Within HSE06 hybrid DFT, K2Rb2SeTe (R3m) (remark: doubtful: it includes the strain energy of another functional's geometry) is found to have an energy of mixing from Rb4SeTe and K4SeTe in the R-3m structure of 7.817 meV/atom.